Simulation summary

| formula | space group | case | theory | result |
|---|---|---|---|---|
| Ra₂LuMoO₆ | #225 | neutral Lu_Ra center, 40-atom supercell, referenced to the pure elements | DFT (r2SCAN) | E_form 2.17 eV |
| Ba₃Ag₂Sn₂ | - | film with its surfaces parallel to the (001) planes, around 8 Å in thickness, indices relative to the ordered structure's axes | DFT (PBEsol) | E_vac − EF 2.73 eV |